Simulation summary

## CoMn2Te4 (C2/m)
DFT-r2SCAN results
C$_{11}$: 93.5 GPa
C$_{12}$: 37.2 GPa
C$_{13}$: 37.9 GPa
C$_{22}$: 98.3 GPa
C$_{23}$: 41.9 GPa
C$_{33}$: 87.5 GPa